DFT results

formula  case  method  remark  lower limit for the imaginary reaction-coordinate frequency of the activated complex [cm⁻¹]
α-cristobalite SiO2(101) with 4.9 Cl per nm²  etch step (*O)3SiCl + HF(g) + HF(g) → (*O)3SiF + HCl(g) + HF(g) (HF replacing Cl, with a second HF as the proton's relay), 1.63 nm² cell  r²SCAN+rVV10  -  265
Si(100)-(2×1), with one H on each dimer atom  reaction Si-H* + TaCl5 → Si-TaCl4* + HCl (ligand exchange on a hydrogen-ended surface), 1.18 nm² cell  r²SCAN+rVV10  so low a frequency is only rough  196